Computed values

(001) CaNiIn2 surface (Cmcm, No. 63), slab thickness = 11.3 Å; HSE06; calculated electronic band gap: 0.0 eV